We ran vdW-DF-cx on cubic La3RuSn (Pm-3m, no. 221) (at 4 GPa) and found that its DOS within ~0.2 eV of E_F is 0.561 states/eV per atom.

When monoclinic Cd3Mg4SSe6 (Cm, no. 8) is calculated with PET-MAD-S 1.6 (machine-learned potential) (remark: without LO-TO splitting), the highest phonon wavenumber at q = 0 (without LO–TO splitting) is 327 cm^-1.

When rhombohedral RuZrNbN2 (R3m, no. 160) is calculated with RPA@r2SCAN, the enthalpy of formation is -0.77 eV/atom.

We ran PBEsol on orthorhombic VMoPt14 (Imm2, no. 44) and found that its enthalpy of formation is -0.14 eV/atom.

We ran evGW0@r2SCAN on monoclinic LiSc2OsO6 (P2_1/c, no. 14) and found that its calculated bandgap is 2.19 eV.

When tetragonal ordered BaSe0.8Te0.2 (I4/m, no. 87) is calculated with TASK, the hole eff. mass (directional harmonic avg.) is 0.579 m_0.

When trigonal CsCdCoH6 (P312, no. 149) (at 9 GPa) is calculated with PET-OMat-S (machine-learned potential), the mean atomic volume is 11.5 Å3/atom.

We ran PET-OMat-S (machine-learned potential) on tetragonal LiAgScAlS4 (I-4, no. 82) and found that its frequency of the lowest Γ-point optical mode (negative values denote imaginary frequencies) is 57.18 cm^-1.

When rutile-type palladium(II) fluoride is calculated with PBEsol (remark: without LO-TO splitting), the highest phonon wavenumber at q = 0 (without LO–TO splitting) is 390 cm^-1.

We ran PBEsol+DMFT on La2Cu2S5 (P42/m) and found that its largest persistent d-electron local moment in the paramagnet is 0.016 Bohr magnetons, its maximum instantaneous local moment of a d shell is 0.347 Bohr magnetons and its quasi-particle mass in units of the bare band mass is 1.002.

When AgCuHgSnS4 (I-4) is calculated with WC (remark: doubtful: it includes the strain energy of another functional's geometry), the enthalpy of formation is -0.29 eV/atom.

We ran r2SCAN+D3(BJ) on triclinic C8H7ClO2Ru (P-1, no. 2) (+3% (001) biaxial strain) and found that its mean atomic volume is 12.0 Å3/atom.